Computed values

Ag<sub>3</sub>Cu<sub>2</sub>NiSn<sub>2</sub> (space group #38) by PET-OMat-S (machine-learned potential) → compression modulus 89 GPa
Pt3Fe (space group P4/mmm), +1.2% biaxial strain in the (001) plane by LDA (VWN) → net spin moment 0.0 μ_B/atom [measured: unstrained Pt3Fe (disordered, Fm-3m): saturation moment per atom 1 μB (disordered by plastic deformation, 24.9 at.% Fe)]